PBE run on Ag3BO3 (R-3c), +1.5% biaxial strain in the (0001) plane, other dimensions held finished: effective mass of electrons = 0.55 mₑ
PBE run on Cs2Ge2Br3I3 (Pmmm, orthorhombic) finished: effective mass of electrons = 0.11 mₑ
RPBE run on In2Ga2SSe3, sheet, -0.75% in-plane biaxial strain finished: effective mass of electrons = 0.24 mₑ
PBE run on NaLiTa2O6 (P4/mmm) (remark: doubtful) finished: effective mass of electrons = 0.42 mₑ
GLLB-SC run on Cd4SiS6 (Cc), +4.5% shear strain between [010] and [001] finished: effective mass of electrons = 0.23 mₑ
PBEsol run on Y2Sc3In2N7 (R3m, rhombohedral), +1% (0001) biaxial strain, out-of-plane dimension fixed finished: effective mass of electrons = 0.44 mₑ
LDA run on beta-tetrabromosilane, +1.5% biaxial strain parallel to (100) finished: effective mass of electrons = 0.79 mₑ
PBEsol run on Rb2Ca2AsSb (P4mm, tetragonal) finished: effective mass of electrons = 0.22 mₑ
PBEsol run on BaSr2Sn3O9 (P4/mmm, tetragonal), +1.5% biaxial strain parallel to (001) finished: effective mass of electrons = 0.17 mₑ
PBEsol run on 8H-ZnS (P63mc), at 8 GPa finished: effective mass of electrons = 0.19 mₑ [experiment: ZnS (phase not stated) at ambient pressure: electron mass 0.28 m_e (at Γ)]
rev-vdW-DF2 run on AsI3 (arsenic(III) iodide) (R-3, rhombohedral), under uniaxial strain of -0.8% in the [1-100] direction finished: effective mass of electrons = 0.45 mₑ
PBEsol run on CsGeFI2 (Pm, monoclinic) (remark: doubtful) finished: effective mass of electrons = 0.20 mₑ
PBEsol run on Zr2TiGeO8 (Cm, monoclinic) (remark: doubtful) finished: effective mass of electrons = 6.64 mₑ
PBE run on WTeO6 (P4mm) finished: effective mass of electrons = 0.25 mₑ
RPBE run on Na2LiS3 (Amm2, orthorhombic) finished: effective mass of electrons = 0.35 mₑ
LDA run on CdMg7S6Te2 (P3m1, trigonal) finished: effective mass of electrons = 0.24 mₑ